Simulation summary

BaSiN2 [Cmce, no. 64]
functional: the study of doping limits (r2SCAN, against HSE06's band edges)
upper limit of the Fermi level under n-type doping, measured down from the CBM: 0.64 eV
p-type Fermi-level pinning energy above the valence-band maximum: 0.11 eV
larger of the n-type and p-type doping limits: 0.64 eV

CaHg3Se4 [P-43m, no. 215]
functional: the study of doping limits (r2SCAN+rVV10, against HSE06's band edges)
upper limit of the Fermi level under n-type doping, measured down from the CBM: -0.15 eV

Ag2CdSiTe4 [I-42m, no. 121]
functional: the study of doping limits (r2SCAN+rVV10, against HSE06's band edges)
upper limit of the Fermi level under n-type doping, measured down from the CBM: 0.66 eV
p-type Fermi-level pinning energy above the valence-band maximum: 0.08 eV
min(n-type doping limit below CBM, p-type doping limit above VBM): 0.08 eV

pyrochlore Ce2Nd2O7
functional: the study of doping limits (r2SCAN, against HSE06's band edges)
upper limit of the Fermi level under n-type doping, measured down from the CBM: 1.43 eV
p-type Fermi-level pinning energy above the valence-band maximum: 1.40 eV